Simulation summary

| Crystal | Space group | Functional | Result |
|---|---|---|---|
| AgIBr2 | C2/m | DFT (PBEsol) | arithmetic mean of the Voigt and Reuss shear moduli 6.23 GPa; E_Hill 17.16 GPa; Hill-averaged Poisson ratio 0.378; longitudinal wave speed cL in a polycrystal 2.404 km s⁻¹; transverse sound velocity vt of the polycrystalline aggregate 1.066 km s⁻¹; Debye temperature (elastic) 115.4 K |
| Hg3ZnSe4 | I-42m | PET-MAD-S 1.6 (machine-learned potential) | arithmetic mean of the Voigt and Reuss shear moduli 16.75 GPa; E_Hill 45.22 GPa; stiffness matrix element C11 62.90 GPa; stiffness matrix element C12 43.73 GPa; stiffness matrix element C13 43.76 GPa; stiffness matrix element C33 62.41 GPa |
| TiMnFePt | F-43m | PET-OMat-S (machine-learned potential) | arithmetic mean of the Voigt and Reuss shear moduli 49.30 GPa; E_Hill 133.7 GPa; stiffness matrix element C11 184.0 GPa; stiffness matrix element C12 139.6 GPa; stiffness matrix element C44 83.44 GPa; Hill-averaged Poisson ratio 0.356 |
| Hf2Zr3TiIn2 | Fmmm | PET-OMat-S (machine-learned potential) | arithmetic mean of the Voigt and Reuss shear moduli 46.50 GPa; E_Hill 118.9 GPa; highest phonon frequency at q = 0 for the cell used in the calculation 189.6 cm⁻¹; E_mix (ref. HfTi2In and HfZr2In, both P4/mmm) 15.10 meV atom⁻¹; Hill-averaged Poisson ratio 0.278; longitudinal wave speed cL in a polycrystal 4.151 km s⁻¹ |
| CrCo3 | I4/mmm | SevenNet-0 (machine-learned potential) | arithmetic mean of the Voigt and Reuss shear moduli 53.42 GPa; E_Hill 145.5 GPa; stiffness matrix element C11 198.1 GPa; stiffness matrix element C12 153.9 GPa; stiffness matrix element C13 166.6 GPa; stiffness matrix element C33 224.8 GPa |
| La2Ir5Ni5 | Pmmm | SevenNet-l3i5 (machine-learned potential) | arithmetic mean of the Voigt and Reuss shear moduli 64.53 GPa; E_Hill 173.6 GPa; Hill-averaged Poisson ratio 0.345 |
| Zr2Nb2Pd | I4/mmm | MACE-MPA-0 (machine-learned potential) | arithmetic mean of the Voigt and Reuss shear moduli 40.53 GPa; E_Hill 110.3 GPa; stiffness matrix element C11 207.8 GPa; stiffness matrix element C12 98.64 GPa; stiffness matrix element C13 93.94 GPa; stiffness matrix element C33 196.5 GPa |
| Hf3ZrPt4Pd8 | I4/mmm | PET-OMAD-S (machine-learned potential) | arithmetic mean of the Voigt and Reuss shear moduli 96.50 GPa; E_Hill 248.6 GPa; highest phonon frequency at q = 0 for the cell used in the calculation 192.9 cm⁻¹; E_mix (ref. HfPtPd2 and ZrPtPd2, both P4/mmm) -0.426 meV atom⁻¹; Hill-averaged Poisson ratio 0.288; longitudinal wave speed cL in a polycrystal 4.645 km s⁻¹ |